r2SCAN run on CaCuScSe3 [P21/m] finished: bulk-to-shear modulus ratio = 2.02, longitudinal sound velocity = 4.45 km s⁻¹, transverse sound velocity = 2.43 km s⁻¹, average speed of sound = 2.71 km s⁻¹, θ_Debye = 288 K, minimum lattice thermal conductivity κ_min = 0.66 W/m·K
r2SCAN run on TbPS [#62] finished: bulk-to-shear modulus ratio = 1.54, longitudinal sound velocity = 5.18 km s⁻¹, transverse sound velocity = 3.06 km s⁻¹, average speed of sound = 3.39 km s⁻¹, θ_Debye = 370 K, minimum lattice thermal conductivity κ_min = 0.85 W/m·K
r2SCAN run on NaBa₄B₁₀O₁₈ClF₂ [#14] finished: bulk-to-shear modulus ratio = 2.23, longitudinal sound velocity = 5.68 km s⁻¹, transverse sound velocity = 3.01 km s⁻¹, average speed of sound = 3.37 km s⁻¹, θ_Debye = 434 K, minimum lattice thermal conductivity κ_min = 1.2 W/m·K
r2SCAN run on HfSbS [C2/m] (remark: metallic, and in good metals electrons carry most of the heat) finished: bulk-to-shear modulus ratio = 1.87, longitudinal sound velocity = 3.01 km s⁻¹, transverse sound velocity = 1.68 km s⁻¹, average speed of sound = 1.87 km s⁻¹, θ_Debye = 195 K, minimum lattice thermal conductivity κ_min = 0.43 W/m·K